{"compound": "La3CoSb", "space_group": "Pm-3m", "method": "r2SCAN+rVV10", "dip position in the reflection spectrum [nm]": 630, "reflectance at the dip [%]": 38}
{"compound": "Y2Ru2In3", "space_group": "C2/m", "method": "r²SCAN", "dip position in the reflection spectrum [nm]": 580, "reflectance at the dip [%]": 47}